r2SCAN predicts that Ag2MgF8 (P2_1/c, no. 14) has a mean onsite force constant of the silver atoms of 484 N/m, a mean onsite force constant of the magnesium atoms of 163 N/m and a mean onsite force constant of the fluorine atoms of 137 N/m.
r2SCAN gives ZnMnS2 (P3m1, no. 156) a mean onsite force constant of the zinc atoms of 102 N/m, a mean onsite force constant of the manganese atoms of 119 N/m and a mean onsite force constant of the sulfur atoms of 140 N/m.
r2SCAN gives Fe3Ge (Pm-3m) a mean onsite force constant of the iron atoms of 151 N/m and a mean onsite force constant of the germanium atoms of 155 N/m.
r2SCAN predicts that CaNb3O8 (Cm, no. 8) has a mean onsite force constant of the calcium atoms of 183 N/m, a mean onsite force constant of the niobium atoms of 442 N/m and a mean onsite force constant of the oxygen atoms of 191 N/m.
r2SCAN gives HfFeGe (P-62m, no. 189) a mean onsite force constant of the hafnium atoms of 186 N/m, a mean onsite force constant of the iron atoms of 132 N/m and a mean onsite force constant of the germanium atoms of 203 N/m.
r2SCAN gives β-tellurium trioxide a mean onsite force constant of the tellurium atoms of 678 N/m and a mean onsite force constant of the oxygen atoms of 254 N/m.
r2SCAN gives KLi6BiO6 (R-3m, no. 166) a mean onsite force constant of the potassium atoms of 38 N/m, a mean onsite force constant of the lithium atoms of 91 N/m, a mean onsite force constant of the bismuth atoms of 480 N/m and a mean onsite force constant of the oxygen atoms of 163 N/m.
r2SCAN predicts that Y4C7 (P2_1/c, no. 14) has a mean onsite force constant of the yttrium atoms of 162 N/m and a mean onsite force constant of the carbon atoms of 411 N/m.